DFT results

GGA-PBEsol predicts that Mn2CoPd2Ni3 (Pmm2, no. 25) has a density of states within about 0.4 eV of the Fermi level of 1.186 states/eV per atom, a spin polarisation near the Fermi level of 7.94 % and a largest spin moment on one atom of 3.386 μB.
r2SCAN+SOC gives Al-site Zn in ZrRuAl (P31m, no. 157) (1 in 9) a density of states within about 0.4 eV of the Fermi level of 0.662 states/eV per atom.
r2SCAN+rVV10 predicts that BaHfAs2 (C2/m, no. 12) has a density of states within about 0.4 eV of the Fermi level of 0.150 states/eV per atom.
DFT-LDA predicts that Ge-site Ga (site 5 of 8) in Sn3Ge8Si3 (Cm, no. 8) (1 in 16) has a density of states within about 0.4 eV of the Fermi level of 0.134 states/eV per atom.
OFR2 predicts that PdCuZn2 (P4/mmm) has a density of states within about 0.4 eV of the Fermi level of 0.332 states/eV per atom.
HSE gives Ca2AgAl7 (P4mm, no. 99) a density of states within about 0.4 eV of the Fermi level of 0.201 states/eV per atom.
TM predicts that Ta substituting for W (site 1 of 2) in SnW2MoS8 (Pmm2) (1 in 4) has a density of states within about 0.4 eV of the Fermi level of 0.305 states/eV per atom.
GGA-PBEsol predicts that a neutral Mg-on-Zn antisite (site 2 of 4) in Mg3ScZn8 (P3m1) (36-atom cell) has a density of states within about 0.4 eV of the Fermi level of 0.361 states/eV per atom.
HSE predicts that Y2ScAg (P4/mmm, no. 123) has a density of states within about 0.4 eV of the Fermi level of 1.103 states/eV per atom.
r²SCAN predicts that a neutral Pd vacancy (next to 8 Pd and 4 Zr) in ZrPd6Ga (P4/mmm, no. 123) (32-atom cell) has a density of states within about 0.4 eV of the Fermi level of 0.368 states/eV per atom.
r²SCAN predicts that Co-site Ga in Ca2CoC2N2 (Ibam, no. 72) (1 in 4) has a density of states within about 0.4 eV of the Fermi level of 0.220 states/eV per atom.
GGA-PBEsol gives neutral Ga on the Ir site (5-fold site) in Y2Ir3GaSi4 (P-4m2, no. 115) (30-atom cell) (remark: doubtful: the average over energy may be far from the value at the Fermi level itself, and can even change the other way) a density of states within about 0.4 eV of the Fermi level of 0.406 states/eV per atom.
r2SCAN+rVV10 gives Mn7VB8 (P-1, no. 2) (middle pair) a density of states within about 0.4 eV of the Fermi level of 0.413 states/eV per atom, a spin polarisation near the Fermi level of 17.78 %, a net spin moment of the cell of 29.76 μB and a largest spin moment on one atom of 2.325 μB.
r²SCAN predicts that Sb-site Bi in Zr3Ti3GaSb2 (P-62m, no. 189) (1 in 6) has a density of states within about 0.4 eV of the Fermi level of 0.498 states/eV per atom.
LDA+SOC gives Sn substituting for Sb in MgAuSb (I-4m2) (under -2% of biaxial strain in the (001) plane, 25% Sn) a density of states within about 0.4 eV of the Fermi level of 0.188 states/eV per atom.
OFR2 predicts that RhCoZnAl (F-43m, no. 216) has a density of states within about 0.4 eV of the Fermi level of 0.553 states/eV per atom.
r2SCAN+SOC predicts that P-site Si (site 1 of 3) in In8P3Sb5 (P4mm, no. 99) (1 in 6) has a density of states within about 0.4 eV of the Fermi level of 0.376 states/eV per atom.
HSE gives C14 Laves phase ScTc2 (P63/mmc, no. 194) a density of states within about 0.4 eV of the Fermi level of 0.677 states/eV per atom.
HISS predicts that neutral Rh on the Cu site (site 4 of 4) in RhPt2Cu8 (C2/m, no. 12) (33-atom cell) has a density of states within about 0.4 eV of the Fermi level of 0.293 states/eV per atom.
vdW-DF-cx predicts that Zr2Ti2GeSi (P4mm) has a density of states within about 0.4 eV of the Fermi level of 0.836 states/eV per atom.
r²SCAN gives a neutral C interstitial in NbWAl6 (C2/m) (24-atom cell) a density of states within about 0.4 eV of the Fermi level of 0.343 states/eV per atom.
r2SCAN+SOC gives Sc4Rh2NiGa (R-3m, no. 166) a density of states within about 0.4 eV of the Fermi level of 0.551 states/eV per atom.
r²SCAN gives ScTiSnN (P-3m1) a density of states within about 0.4 eV of the Fermi level of 0.478 states/eV per atom.
r²SCAN gives Y3Ga2SnGe (Cm, no. 8) a density of states within about 0.4 eV of the Fermi level of 0.529 states/eV per atom, a shear modulus (Hill average) of 44.86 GPa, a Young's modulus (Hill average) of 112.3 GPa, an energy of mixing from Y3Ga2Ge2 and Y3Ga2Sn2 in the C2/m structure of 6.228 meV/atom, a Poisson's ratio (Hill average) of 0.252 and a longitudinal speed of sound in a polycrystal of 4.726 km/s.
GGA-PBEsol gives Pt6AlGa (I-42m) a density of states within about 0.4 eV of the Fermi level of 0.521 states/eV per atom and an energy of mixing from Pt3Al and Pt3Ga in the I4/mcm structure of 1.892 meV/atom.
GGA-PBEsol gives a neutral Y vacancy (16-fold site) in YAgAl2 (C2/m, no. 12) (36-atom cell) a density of states within about 0.4 eV of the Fermi level of 0.493 states/eV per atom.
GGA-PBEsol gives a neutral N interstitial in YCu3Al2 (P6/mmm) (36-atom cell) a density of states within about 0.4 eV of the Fermi level of 0.419 states/eV per atom.
vdW-DF-C09 predicts that a neutral Au vacancy in Hf2ZrIrAu2Al3 (Amm2, no. 38) (36-atom cell) has a density of states within about 0.4 eV of the Fermi level of 0.596 states/eV per atom.
r²SCAN gives IrPt2Ni3Al6 (P4mm, no. 99) (remark: doubtful: a reported test of magnetic order or of stability may not show what is said of it) a density of states within about 0.4 eV of the Fermi level of 0.378 states/eV per atom.
r²SCAN predicts that Te-site I in Ti2Te3 (R-3, no. 148) (1 in 18) has a density of states within about 0.4 eV of the Fermi level of 0.765 states/eV per atom.
r2SCAN+D3(BJ) predicts that TaW3SSe7 (Cm, no. 8) (remark: doubtful: a reported test of magnetic order or of stability may not show what is said of it) has a density of states within about 0.4 eV of the Fermi level of 0.258 states/eV per atom.
GGA-PBEsol gives Ni-site Co in BaVNiAs2 (I-4m2, no. 119) (1 in 5) a density of states within about 0.4 eV of the Fermi level of 0.653 states/eV per atom, a spin polarisation near the Fermi level of 35.38 %, a net spin moment of the cell of 4.461 μB and a largest spin moment on one atom of 0.987 μB.